Computed values

| crystal | space group | case | theory | remark | pair binding energy (positive when binding is favorable) [eV] |
|---|---|---|---|---|---|
| Cu | Fm-3m | H-S pair (interstitial H and S on Cu's site), 108-site supercell, 4.00 Å apart, sharing 1 host neighbour, H beside 6 Cu | PBEsol on rescaled r2SCAN geometries | not checked against measurements | -0.026 |